RuSi [Pm-3m] (compression ∥ [100], all other σ_ij = 0) was studied in r2SCAN (remark: past the first instability in r2SCAN), where its length of the most stretched Ru–Ru bond at 12% compressive strain equals 3.008 Å, its length of the most stretched Ru–Ru bond at 14% compressive strain equals 3.034 Å, its length of the most stretched Ru–Ru bond at 16% compressive strain equals 3.086 Å, its length of the most stretched Ru–Ru bond at 17% compressive strain equals 3.119 Å and its length of the most stretched Ru–Ru bond at 18% compressive strain equals 3.159 Å.